Q: What does r²SCAN on r²SCAN+rVV10 geometries give for a surface Co atom (bonded to 9 Co, and to O of the adsorbate; 0.1 Å above the adsorbate-free surface's top heavy atom; one of 4 alike) beside intact adsorbed MoO2Cl2 on adsorbate-free Co (0001) facet (areal coverage of 1.19 per square nanometer) (remark: partly dissociated, with a bond stretched by over 18%; at best metastable, as a reacted form is lower)?
A: The Bader charge of Co (ground state) is 0.16 e, the Bader charge of Co (with the core hole, counting its charge) is 0.03 e, the local spin moment of Co (ground state) is 1.87 μB and the local spin moment of Co (with the core hole) is 0.52 μB.